{"compound": "zero-bias junction of FE ZrO2(001) (Pca2_1) with Ti-terminated TiN(111) on both sides", "system": "8 cation planes thick, rock-salt TiN strained to fit the film, abrupt single-domain model, polarization counted from cubic fluorite, with 1/2 H added for each outermost cation at its top interface", "method": "LDA on r2SCAN+rVV10 geometries", "remark": "not checked against measurements", "excess energy of the P↑ state over the P↓ state [J/m2]": -0.13}
{"compound": "loss of one H atom from adsorbed SiHI to the Si/Ti-terminated Ti5Si3(0001) surface, leaving SiI* and H*", "method": "rev-vdW-DF2", "remark": "this method missed its lab check; the program warned about an electronic state", "forward activation barrier from the adsorbed reactant [eV]": 0.88}
{"compound": "Sn at the (21-31) twin boundary in hcp Ru", "system": "one solute atom per 0.93 nm²", "method": "RPBE", "remark": "only its sign in r2SCAN was checked against measurements", "Rice-Wang ΔW_sep per solute, most favorable free-surface site on either side of the fracture (< 0 embrittling) [eV]": -1.81}
{"compound": "bare (111) face of Cu", "system": "one impact of a neutral 25 eV Cl atom, incidence: normal, aim offset: 0.1 Å from the highest Cu, impact parameters: 0.10 Å (Cu, top) and 1.36 Å (Cu, 2.1 Å below top), slab: 0 K, frame: max. force on projectile", "method": "RPBE on r2SCAN geometries", "remark": "not checked against measurements; one trajectory, not a mean", "P.E. w.r.t. the resting slab and a non-interacting projectile [eV]": 16.79}
{"compound": "wurtzite gallium(III) nitride", "space_group": "P6_3mc", "system": "Fe-Sc pair (Fe(Ga)–Sc(Ga)), charge +1, spin 2, about C1 symmetry, nucleus: Ga with 4 N at 1.93 to 2.01 Å, 3.15 Å from the atom with the most spin", "method": "DD-PBE0 on HSE06 geometries", "remark": "the isotropic part lacks core polarization", "A_iso(⁶⁹Ga) [MHz]": 19.0, "axial hyperfine coupling constant b of ⁶⁹Ga (with A∥ = a + 2b) [MHz]": -0.06}
{"compound": "reactant complex of the gas-phase ligand exchange Ni(EtCp)2 + Al(CH3)3 → Ni(EtCp)(CH3) + Al(EtCp)(CH3)2", "system": "triplet multiplicity", "method": "r2SCAN-D4//ωB97X-D3(BJ)", "remark": "not checked against measurements", "relative enthalpy ΔH at 298 K (isolated reactants taken as zero) [kJ/mol]": -45.9}
{"compound": "amorphous phase of In-Ga-Zn-O with 1:3:2 cation stoichiometry", "system": "O atom (bonded to 2 In and 1 Ga; 2.74 Å from the defect) at an O vacancy holding one H (charge +1; as H on metal; the missing O was bonded to 2 In and 1 Ga; nearest metals In at 1.9 Å, In at 2.1 Å, Ga at 2.8 Å, Zn at 3.3 Å and Ga at 3.4 Å)", "method": "HSE06 on r2SCAN geometries", "remark": "such values missed their lab check; a learned potential made the glass", "¹⁷O C_Q [MHz]": 3.10}
{"compound": "amorphous oxide of In and Ga in the atomic ratio 1:5", "system": "Ga atom (bonded to 4 O at 1.83 to 1.89 Å), sample 7, generated by quenching, no defect introduced", "method": "LAK on r2SCAN geometries", "remark": "such values missed their lab check; a learned potential made the glass", "quadrupole interaction constant C_Q of the ⁷¹Ga nucleus [MHz]": -15.0}
{"compound": "the reaction 2 NiCp(NO)(g) + 3 AlI3(g) + 21/2 H2(g) → Ni2Al3(s) + 2 CpH(g) + 2 NH3(g) + 2 H2O(g) + 9 HI(g)", "method": "optB88-vdW//rev-vdW-DF2", "remark": "this method missed its lab check, putting depositions too far uphill", "ZPE-uncorrected reaction energy (electronic energies only) [eV]": -0.68, "Gibbs reaction energy at 200 °C, all gases at 1 bar each [eV]": -0.04, "Gibbs reaction energy at 300 °C, all gases at 1 bar each [eV]": -0.08, "Gibbs reaction energy at 400 °C, all gases at 1 bar each [eV]": -0.11}
{"compound": "decomposition of surface-bound (CH3)2NNH2 to surface-bound CH3N(CH2)NH2 and H on Mo(110) with 10.7 coadsorbed F atoms per nm²", "system": "periodic surface cell of 1.12 square nanometres", "method": "harmonic transition-state theory on RPBE//rev-vdW-DF2", "remark": "the layer rearranges into a higher form than its reference, and a lower one may exist; the layer has a lower arrangement that the search missed; the barrier may be too high, as the path starts above the reactants' lowest state; may be too fast, as any rise to the separated fragments isn't counted", "log10(k1/s⁻¹), forward step, T = 200 °C": 4.7, "log10(k1/s⁻¹), forward step, T = 300 °C": 6.1, "log10(k1/s⁻¹), forward step, T = 400 °C": 7.2}
{"compound": "one Y atom on suspended single-layer h-BN with a 21.8° tilt GB made of 5-7 rings, N-N bonded", "method": "HSE06+rVV10 on r2SCAN+rVV10 geometries", "remark": "not checked against measurements; a trap on the path costs more to leave; from below, a trap on the path costs more to leave; the highest hop lies on one face, not in the crossing", "through-sheet diffusion barrier from above, starting at the landing site [eV]": 0.33, "penetration barrier from below, relative to the landing site [eV]": 0.53}
{"compound": "β-Si3N4 (0001) facet functionalized with NH2 at 6.0/nm² and NH at 6.0/nm²", "system": "N atom (in a molecule with no bond to the surface; bonded to N and C) of intact adsorbed benzotriazole, adsorbed at an areal density of 0.67/nm²", "method": "r2SCAN ΔSCF on r2SCAN+rVV10 geometries", "remark": "not checked against measurements; less sure, as electrons probably drifted into a level that the hole pulls down", "core-level N 1s binding-energy shift (relative to N bonded to N and C in gaseous benzotriazole) [eV]": -1.68, "final-state (screening) part of the N 1s shift (relative to N bonded to N and C in gaseous benzotriazole) [eV]": -0.97}
{"compound": "V_As centre in the near-interface region of Al2O3 on cation-terminated In0.5Ga0.5As(001)", "system": "IF 1, upper cation-terminated (001) In0.5Ga0.5As face against Al2O3, depth 2.0 Å in In0.5Ga0.5As, NN: 2 Ga, 2 In", "method": "HSE06 hybrid DFT", "remark": "one site in one model; one charge is only metastable; includes a wider rearrangement of the stack; not converged with the cell's size; this method missed its lab check; includes rebonding", "mass-weighted structural difference between the equilibrium geometries in charge states -1 and -3 [amu^½ Å]": 40.0}
{"compound": "SiH3CH3* → SiH2CH3* + H* on Ni/Si-terminated NiSi(111) with 1.9 Me-amd per nm²", "system": "1.54 nm² cell, Me-amd: N,N'-dimethylacetamidinate", "method": "rev-vdW-DF2", "remark": "this method missed its lab check on clean surfaces' barriers; the layer rearranges into a higher form than its reference, and a lower one may exist; the search may have missed a lower arrangement of the layer", "Ea of the reverse step, with the products adsorbed apart as the reference [eV]": 1.37}
{"compound": "cubic BP (boron phosphide)", "space_group": "F-43m", "system": "B-site In in the core of the 30° B-core Shockley partial, Burgers vector 1/6⟨112⟩, line along ⟨110⟩, glide plane (111), core structure: glide set, with its core atoms paired along the line, one defect per 12.8 Å of line", "method": "HSE06 on r2SCAN geometries", "remark": "the same calculation in r2SCAN missed its lab check in Si", "defect–dislocation binding energy at EF = EV + 0.16 eV, positive for attraction [eV]": 1.48, "defect–dislocation binding energy at EF = EV + 1.69 eV, positive for attraction [eV]": 1.27}
{"compound": "hydroxylated α-cristobalite SiO2(101) (single silanols, 4.9 OH/nm²)", "system": "band of the symmetric C-H stretch of CH2 bonded to two C (mixed with the C-H stretch of CH2 bonded to two C; the lower in wavenumber of 2 such; one mode per cell) at the reacting site after the step O-H* + Ir(EtCp)(cod) → O-Ir(cod)* + EtCpH (cod = 1,5-cyclooctadiene), slab model with a cell area of 1.6 nm²", "method": "DFT (PBEsol)", "remark": "not checked against measurements; another conformer than in r2SCAN+rVV10; the product may have lower forms; rough, from few k-points", "IIR per cell (in-plane, x + y) [km/mol]": 13}
{"compound": "hafnon (hafnium orthosilicate)", "system": "Si vacancy, charge state +2, S = 2, approximately Cs symmetry", "method": "r2SCAN on HSE06 geometries", "remark": "a lower, rearranged state exists; the state is in doubt", "total spin-up minus spin-down population of the Hf atoms [electrons]": -0.06, "total spin-up minus spin-down population of the O atoms [electrons]": 4.08, "total spin-up minus spin-down population of the Si atoms [electrons]": -0.01}
{"compound": "wurtzite aluminum nitride", "space_group": "P6_3mc", "system": "Re incorporated on the Al sublattice, charge +3, spin 1/2, about Cs symmetry, nucleus: N with 1 Re at 1.88 Å and 3 Al at 1.99 to 2.01 Å, 1.88 Å from the atom with the most spin", "method": "r2SCAN on HSE06 geometries", "remark": "in a test radical the isotropic part was over 25% off the all-electron value", "isotropic hyperfine parameter A_iso of ¹⁴N [MHz]": 2.61, "nitrogen-14 anisotropic hyperfine parameter (A∥ − a)/2 [MHz]": 4.63}
{"compound": "Si(110), with one H on each top Si atom, then modified (added HF: 4.8 per nm²)", "system": "recoil ejection of F from the surface, kick along the outward normal to the F atom, which has 1 F-Si bond to the surface and is outermost, 1.25 nm² cell at 0 K", "method": "r2SCAN molecular dynamics", "remark": "not checked against measurements", "estimated residual outward kinetic energy of F after escape, for a recoil energy of 8.576 eV [eV]": 0.67, "estimated residual outward kinetic energy of F after escape, for a recoil energy of 9.686 eV [eV]": 2.12}
{"compound": "hydroxylated α-Al2O3(0001), with 15.3 bridging OH per nm²", "system": "reaction O-H* + TiCp(NMe2)3 → O-Ti(C5H5)(NMe2)2* + HNMe2 (first ligand exchange), computational cell spanning 1.37 nm^2", "method": "transition-state theory on r2SCAN+rVV10", "remark": "this method missed its lab check on barriers; a lower path may exist", "base-10 log of the elementary-step rate constant, in s⁻¹, from the adsorbed initial state at 100 °C": -6.7, "base-10 log of the elementary-step rate constant, in s⁻¹, from the adsorbed initial state at 200 °C": -2.6, "base-10 log of the elementary-step rate constant, in s⁻¹, from the adsorbed initial state at 300 °C": 0.0, "base-10 log of the elementary-step rate constant, in s⁻¹, from the adsorbed initial state at 400 °C": 1.9}
{"compound": "unsupported 6-cation-layer Hf0.5Zr0.5O2 (-111) slab cleaved from the monoclinic P21/c phase", "system": "Hf and Zr in alternate planes, with 2 H2O taken up on each face, doped with 1 Ti for Hf per 44 Å² cell, dopants in the middle layers", "method": "one-shot HSE06 on r2SCAN+rVV10 orbitals and geometries", "remark": "not checked against measurements; sensitive to the arrangement of H; the k-mesh can miss a band edge", "IP at the higher-vacuum-level face (pre-doping) [eV]": 7.34, "ionisation potential at the surface with the lower vacuum level before doping [eV]": 7.19, "EA, face with the higher undoped vacuum level [eV]": 2.24, "electron affinity of the surface that had the lower vacuum level before doping [eV]": 2.09, "computed electronic band gap (counting any surface states) [eV]": 5.10}
{"compound": "Pca2_1 HfO2 (100) slab in vacuum (6 cation layers)", "system": "c-polar, 1×2 surface cell (51 Å²), clean faces, 1 La_Hf + 1 F_O, both at the outermost cation layer", "method": "PBEsol on r2SCAN+rVV10 geometries", "remark": "the same calculation in r2SCAN+rVV10 missed its lab check; the doped film is only metastable", "ΔE_seg referenced to the film's central layers (negative if exothermic) [eV per La]": -2.348}
{"compound": "H_i defect in amorphous In-Ga-Sn oxide, cation ratio In:Ga:Sn = 1:1:1", "method": "HSE06 hybrid DFT", "remark": "a learned potential made the glass; not checked against measurements; the RPA puts such levels lower in energy", "site-to-site spread (1σ) in the (+1/-1) defect level with only the hydride included in charge state -1 [eV]": 0.18}
{"compound": "H-terminated Ge(100)-(2×1) with one H per dimer atom", "system": "reaction Ge-H* + AlMe3 → Ge-Me* + AlHMe2 (ligand's swap with surface hydrogen), 1.28 nm² simulation cell", "method": "ωB97M-V//r2SCAN+rVV10", "remark": "not checked against measurements", "activation barrier relative to the adsorbed state [eV]": 1.25, "relative energy of the transition state (zero = separated reactants) [eV]": 0.63, "Eb,rev referenced to the adsorbed products [eV]": 1.14, "energetic span of the reaction path, desorption included (largest rise from any state to a later one) [eV]": 1.25}